{"compound": "short-circuited RuAl(110)/wurtzite ZnO(0001)/RuAl(110) capacitor", "system": "thickness = 8 cation planes, misfit strain applied to the CsCl-type RuAl electrodes, abrupt interfaces and a single domain assumed", "method": "r2SCAN+rVV10", "remark": "not checked against measurements; the electrode is strained by up to 6.2%; an electrode reconstructed; carriers spilled into the film in r2SCAN+rVV10, so barriers and fields reflect a pinned band edge, not the interface", "out-of-plane zero-field polarization of the structure in the film's middle (counted from the layered hexagonal structure) [μC/cm²]": 88.3, "electric displacement field in the film's middle [μC/cm²]": 91.3}
{"compound": "SiH3(NiPr2) adsorbed on bare GaAs(110)", "system": "coverage 0.74 per nm², intact", "method": "HSE06-D3//r2SCAN+rVV10", "remark": "the same calculation in r2SCAN+rVV10 missed its lab check", "adsorption energy (negative if bound) [eV]": -1.00}
{"compound": "bixbyite In2O3", "space_group": "Ia-3", "system": "Ir on In's site, charge +2, spin 1, on the In site with 6 O at a mean 2.18 Å, about Ci symmetry, nucleus: Ir with 6 O at 1.90 to 2.02 Å, part of the defect and with the most spin", "method": "PBEsol on HSE06 geometries", "net spin on the atom (in its Voronoi cell) [electrons]": 1.040}
{"compound": "Hf(NH3)Br* → Hf(NH2)Br* + H* on Hf/N-terminated HfN(100)", "method": "optB88-vdW//rev-vdW-DF2", "remark": "this method puts whole depositions too far uphill", "reaction energy (each species adsorbed separately) [eV]": -1.93}
{"compound": "A-La2O3", "system": "Al–Y defect pair (Al_La–Y_La), q = +1, S = 1/2, approximately C1 symmetry", "method": "HSE06", "remark": "a lower, rearranged state exists", "net spin on all the Al atoms [electrons]": 0.00, "net spin on all the La atoms [electrons]": -0.01, "net spin on all the O atoms [electrons]": 1.02, "net spin on all the Y atoms [electrons]": -0.01}
{"compound": "SiC", "space_group": "F-43m", "system": "titanium on the silicon sublattice at the Si-core Lomer dislocation, Burgers vector 1/2⟨110⟩, line along ⟨110⟩, glide plane (001), core structure: 5/7 ring, one defect per 12.3 Å of line", "method": "r²SCAN", "remark": "the crystal between the cell's cores is strongly sheared", "distance from Ti to its nearest atom (in the bulk, charge 0) [Å]": 2.00, "Löwdin charge of Ti (in the bulk, charge 0) [e]": 1.16, "relaxation volume (in the bulk, charge 0) [Å³]": 5.3}
{"compound": "one Zr atom on free-standing monolayer 1T-ZrS2 with one S vacancy in the upper face", "method": "r2SCAN+rVV10", "remark": "this method missed its lab check", "binding energy (at its deepest site, against the free atom, positive if bound) [eV]": 5.95, "energy relative to the free atom (at the transition state for passing through) [eV]": -3.66, "energy relative to bulk Zr (at its deepest site) [eV]": 0.01, "energy relative to bulk Zr (at the transition state for passing through) [eV]": 2.30, "energy relative to an adatom on the pristine sheet (at its deepest site) [eV]": -0.56, "energy relative to an adatom on the pristine sheet (at the transition state for passing through) [eV]": 1.73}
{"compound": "reaction SiH3CH3* → CH3* + SiH3* on Si-terminated PtSi(011) (axes b < a < c) precovered with 6.3 Cl per nm²", "system": "slab cell with a surface area of 1.58 nm²", "method": "harmonic transition-state theory on r2SCAN+rVV10//rev-vdW-DF2", "remark": "the same calculation in rev-vdW-DF2 missed its lab check on clean surfaces' barriers; the surface itself rearranges; only an estimate, as no saddle converged", "log10 of the forward rate constant in s⁻¹ (200 °C)": -12.5, "log10 of the forward rate constant in s⁻¹ (300 °C)": -8.5, "log10 of the forward rate constant in s⁻¹ (400 °C)": -5.8, "log10 of the backward rate constant in s⁻¹ (300 °C, per site at unit coverages)": -2.6}
{"compound": "α-cristobalite SiO2(101) surface with 4.9 single silanol groups per nm²", "system": "band of the bend of OH bonded to Si (mixed with the Si-O stretch of OH bonded to Si; motion of the slab's own bonds; 5 modes per cell) at the reacting site after the step Hf-O-H* + ZrCl4 → Hf-O-ZrCl3* + HCl (earlier: HfCl4 binds at O-H and loses Cl as HCl, then H2O replaces the grafted group's Cl with OH, releasing HCl (three times)), 1.6 nm² per periodic cell", "method": "rev-vdW-DF2", "remark": "such values missed their lab check in r2SCAN+rVV10; the product may have lower forms", "harmonic wavenumber (intensity-weighted mean) [cm-1]": 887}
{"compound": "bulk crystalline GaF3", "space_group": "R-3c", "system": "etch reaction GaF3(s) + PEt3(g) → GaF3(PEt3)(g)", "method": "HSE06-D3(BJ)//r2SCAN+rVV10", "remark": "only r2SCAN+rVV10 has a lab check's verdict", "overall reaction energy per atom removed [eV]": 0.60}
{"compound": "rearranged form of fluorinated α-Al2O3(1-102), with terminal F and bridging F, after adsorbing 4.9 HF per nm²", "system": "removal of one surface atom as H2O(g), 1.22 nm² slab cell", "method": "rev-vdW-DF2//r2SCAN+rVV10", "remark": "not checked against measurements; a rebuilt layer, which a real surface needn't reach; an upper bound", "removal energy (at the easiest site found, with any ligands taken from the surface) [eV]": 1.94}
{"compound": "MoC", "space_group": "P-6m2", "system": "vacancy-mediated Fe diffusion, substituting for Mo, as a complex with a vacant Mo site", "method": "PBEsol on r2SCAN geometries", "remark": "the same calculation in r2SCAN missed its lab check", "activation energy of diffusion at a fixed vacancy concentration [eV]": 3.09}
{"compound": "Al/P co-doped tetragonal Hf0.5Zr0.5O2 (P42/nmc) with 6.25% Al and 6.25% P on the cation sites", "system": "σ = 0, single SQS configuration, Hf14Zr14Al2P2O64", "method": "LDA", "remark": "not checked against measurements; the tetragonal cell is distorted, and is tetragonal only on average", "mean optical permittivity": 5.08}
{"compound": "amorphous multicomponent oxide with In, Ga and Zn cations in a mole ratio of 1:4:1", "system": "O atom (bonded to 1 In, 1 Ga and 2 Zn; 3.13 Å from the defect) at an O vacancy (charge +2; the missing O was bonded to 1 In, 1 Ga and 1 Zn; nearest metals Ga at 2.0 Å, Zn at 2.3 Å, In at 2.8 Å, Ga at 3.1 Å and Zn at 3.1 Å)", "method": "r²SCAN", "remark": "such values missed their lab check; a learned potential made the glass; includes a lasting rearrangement of the glass", "quadrupole coupling C_Q of ¹⁷O [MHz]": 0.87, "field-gradient asymmetry η": 0.33}
{"compound": "amorphous multicomponent oxide with In, Ga and Zn cations in a mole ratio of 10:1:1", "system": "O atom (bonded to 3 In; 2.85 Å from the defect) at an O vacancy (charge +2; the missing O was bonded to 3 In and 1 Ga; nearest metals Ga at 2.0 Å, In at 2.3 Å, In at 2.4 Å, In at 2.9 Å and In at 3.5 Å)", "method": "LAK on r2SCAN geometries", "remark": "such values missed their lab check; a learned potential made the glass; includes a lasting rearrangement of the glass", "quadrupole coupling C_Q of ¹⁷O [MHz]": 5.07}
{"compound": "VSi2", "space_group": "P6222", "system": "Br migration by the interstitial mechanism, at rest Br takes a site of Si and pushes that atom out, in the fastest direction, within the (001) plane", "method": "RPBE + harmonic transition-state theory on rescaled r2SCAN geometries and vibrations", "remark": "not checked against measurements; the lowest interstitial has a host atom off its site, which may take a high barrier to reach; in the undisturbed crystal it would dissolve less, bind to vacancies much more strongly and perhaps move faster; the small cell strains the saddle, raising its energy; most of the impurity would be trapped at vacancies, so a measured diffusivity would be lower", "log10 of the diffusivity in m²/s (100 °C)": -28.1, "log10 of the diffusivity in m²/s (400 °C)": -19.0, "log10 of the diffusivity in m²/s (800 °C)": -14.8, "activation energy of diffusion (Arrhenius slope at 400 °C) [eV]": 1.50, "log10 of the diffusion prefactor D0 in m²/s (400 °C)": -7.8}
{"compound": "amorphous multicomponent oxide with In, Ga and Zn cations in a mole ratio of 1:1:4", "system": "O atom (bonded to 2 In and 2 Zn; 3.00 Å from the defect) (the higher in coupling of 2 such) at an O vacancy holding one H (charge +1; as H on metal; the missing O was bonded to 2 In and 2 Zn; nearest metals In at 1.9 Å, Zn at 2.0 Å, Zn at 2.2 Å, In at 3.0 Å and Ga at 3.0 Å)", "method": "HSE06 on r2SCAN geometries", "remark": "such values missed their lab check; a learned potential made the glass", "quadrupole coupling C_Q of ¹⁷O [MHz]": 3.53}
{"compound": "amorphous In-Ga oxide (In:Ga = 1:1)", "system": "O atom (neighbours Ga at 1.88 Å (which has 5 O), Ga at 1.92 Å (3 O), In at 2.08 Å (5 O); 3.23 Å from the defect) at an O vacancy with one H 3.2 Å away (charge -1; as H on metal; the missing O was bonded to 1 In and 2 Ga; the metals nearest to the vacant site are In at 1.7 Å, Ga at 1.7 Å, Ga at 2.2 Å, Ga at 2.6 Å and Ga at 3.5 Å)", "method": "LAK on r2SCAN geometries", "remark": "such values missed their lab check; a learned potential made the glass; metals trap two of the electrons, and in HSE06 such forms are almost never as stable as charge +1; includes a lasting rearrangement of the glass", "quadrupole coupling C_Q of ¹⁷O [MHz]": 4.28, "field-gradient asymmetry η": 0.45}
{"compound": "a 5-atom Ni cluster on monolayer MoTe2", "system": "lowest form found, unreacted with the surface", "method": "r2SCAN+rVV10", "remark": "this method missed its lab check; an atom lies within the surface; includes the cost of raising sunken adatoms to the surface; rests on an intact structure that is metastable against reacting with the surface", "binding energy per atom against isolated adatoms (positive if bound) [eV]": -0.75, "energy to detach one atom as an isolated adatom [eV]": -2.94}
{"compound": "Ge(100)-(2×1), with one OH and one H on each dimer, and every OH on the same side of the row", "system": "band of the Hf-N stretch of N bonded to two C and Hf (mixed with the rock of CH3 bonded to N; symmetric N-C stretch of CH3 bonded to N; 2 modes per cell) at the reacting site after the step O-H* + Hf(NMe2)4 → O-Hf(NMe2)3* + HNMe2, 1.3 nm² cell", "method": "r2SCAN+rVV10", "remark": "the product may have lower forms", "mean length of the stretching bonds [Å]": 2.046, "Cartesian force constant between the bond's two atoms (along the bond) [eV/Å²]": 17.3, "share of the named motion in the band [%]": 47}
{"compound": "fluorinated monoclinic HfO2(001), with 7.6 bridging F per nm²", "system": "surface Hf atom (bonded to 4 O and 2 F, and to O of the adsorbate; 1.0 Å below the adsorbate-free surface's top heavy atom) beside intact adsorbed iPrOH, coverage 0.95 per nm²", "method": "r2SCAN ΔSCF on r2SCAN+rVV10 geometries", "remark": "its lab check passed, but had no case like this; one of several forms of this termination; the surface is metastable, as it has a lower form; less sure for a transition metal in a compound", "core-level Hf 4f7/2 binding-energy shift (relative to the substrate's own line) [eV]": 0.13, "initial-state part of the Hf 4f7/2 shift (relative to the substrate's own line) [eV]": -0.17, "final-state (screening) part of the Hf 4f7/2 shift (relative to the substrate's own line) [eV]": 0.30}
{"compound": "ZnInGaO4", "space_group": "R3m", "system": "W replacing In, ordered approximant, net defect charge +3 e", "method": "r2SCAN + T-matrix", "remark": "not checked against measurements; the defect's scattering is probably a little low; a charged defect's resonance can depend on the cell's size; the change in the bonds probably reaches beyond the atoms calculated; the real, disordered material conducts heat much less well", "lowest resonant phonon-scattering frequency (sharp or broad, from the scattering phase shifts) [THz]": 1.6}
{"compound": "2H-WSe2 (P63/mmc) with Re on 12.5% of the W sites (2.0×10²¹ cm⁻³)", "system": "bulk layered crystal, periodic array of neutral dopants, at the undoped r2SCAN+rVV10 lattice, a competing form, site symmetry -6m2", "method": "r2SCAN+rVV10", "remark": "not checked against measurements", "energy relative to the preferred form with site symmetry mm2 [eV]": 0.10, "mean nearest-neighbor distance of Re [Å]": 2.515, "displacement of Re from the lattice site [Å]": 0.00}
{"compound": "gaseous SiH2(OH)2", "system": "name: dihydroxysilane", "method": "binary-encounter-Bethe (BEB) theory on G0W0 levels//ωB97X-D3(BJ)", "remark": "not checked against measurements", "electron-impact ionization rate coefficient (Maxwellian electrons, kT = 2 eV) [m³/s]": 7.6e-17, "electron-impact ionization rate coefficient (Maxwellian electrons, kT = 3 eV) [m³/s]": 8.7e-16, "electron-impact ionization rate coefficient (Maxwellian electrons, kT = 5 eV) [m³/s]": 7.2e-15, "electron-impact ionization rate coefficient (Maxwellian electrons, kT = 10 eV) [m³/s]": 4.4e-14}
{"compound": "gaseous MoI5", "system": "name: molybdenum pentaiodide", "method": "G0W0@ωB97X-D3(BJ)//ωB97X-D3(BJ)", "remark": "not checked against measurements", "binding energy of occupied level 7 (counted from the highest, with levels of like energy grouped) [eV]": 11.1, "binding energy of occupied level 8 (counted from the highest, with levels of like energy grouped) [eV]": 11.6, "binding energy of occupied level 9 (counted from the highest, with levels of like energy grouped) [eV]": 11.7, "binding energy of occupied level 10 (counted from the highest, with levels of like energy grouped) [eV]": 11.7, "binding energy of occupied level 11 (counted from the highest, with levels of like energy grouped) [eV]": 11.9, "binding energy of occupied level 12 (counted from the highest, with levels of like energy grouped) [eV]": 12.2}
{"compound": "amorphous In-Ga-Zn oxide (In:Ga:Zn = 2:1:2)", "system": "O atom (bonded to 1 In, 1 Ga and 1 Zn; 3.25 Å from the defect) at an O vacancy with one H 2.2 Å away (charge -1; as H on metal; the missing O was bonded to 3 In and 1 Ga; the metals nearest to the vacant site are Ga at 1.6 Å, In at 2.2 Å, In at 2.5 Å, In at 2.5 Å and Ga at 3.4 Å)", "method": "LAK on r2SCAN geometries", "remark": "such values missed their lab check; a learned potential made the glass; it may ionize in a larger cell; metals trap two of the electrons, and in HSE06 such forms are almost never as stable as charge +1", "quadrupole coupling C_Q of ¹⁷O [MHz]": 4.71}
{"compound": "amorphous multicomponent oxide with In, Ga and Zn cations in a mole ratio of 1:1:2", "system": "In atom (bonded to 6 O at 2.10 to 2.29 Å), quenched sample no. 8, free of defects", "method": "HSE06 on r2SCAN geometries", "remark": "such values missed their lab check, which had only other elements; a learned potential made the glass", "quadrupole coupling C_Q of ¹¹⁵In [MHz]": -160}
{"compound": "CH3CH(CH2)CH3* → CH3C(CH2)CH3* + H* step on the (101) face of Al/Cu-terminated θ-CuAl2", "method": "RPBE//rev-vdW-DF2", "activation barrier from the adsorbed reactant [eV]": 1.19}
{"compound": "C-on-O substitutional defect near the amorphous HfO2/amorphous InGaZn4O7 heterointerface", "system": "3.7 Å deep in a-InGaZn4O7, measured from interface 1", "method": "r²SCAN", "remark": "one site in one model; shallow levels aren't counted; includes a wider rearrangement of the stack", "stable charge across the gap of amorphous InGaZn4O7 [e]": 4}
{"compound": "near-interfacial N_i defect in a SiO2/Si3N4 stack", "system": "1.1 Å into the amorphous SiO2 from interface 2, bonded to 1 N + 1 Si at charge +1, bonded to 3 Si at charge -3, Fermi level at the VBM of amorphous Si3N4, against N2 molecules", "method": "r²SCAN", "remark": "one site in one model; its depth differs with its charge; not checked against measurements", "formation energy (charge +1) [eV]": 3.24}
{"compound": "Ca/Zr co-doped SrTiO3 perovskite (1 Ca replacing Sr and 1 Zr replacing Ti per 8 f.u.)", "system": "one quasi-random atomic arrangement, lattice vectors frozen at their stress-free values, symmetry P1, pseudo-cubic axes a, b, c from shortest to longest, one domain at 0 K", "method": "r2SCAN+rVV10 with PBEsol's Born charges and ε∞", "remark": "this method missed its lab check; the perovskite cell's tilts and polarity may come from its cation order; the cell is polar, so this may be a frozen ferroelectric's response; omits the quantum motion that keeps real SrTiO3 non-polar", "lowest principal static permittivity": 72.3, "middle principal static permittivity": 113, "highest principal static permittivity": 140}
{"compound": "Mg-Hf co-doped wurtzite AlN with 16.7% Mg and 16.7% Hf on the cation sites", "system": "(0001) film, in-plane biaxial strain 0%, a single quasi-random Al32Mg8Hf8N48 configuration, best (lowest) unconstrained path found for reversing P in 48 f.u.", "method": "PBEsol", "remark": "not checked against measurements", "switching barrier [meV per formula unit]": 63.0}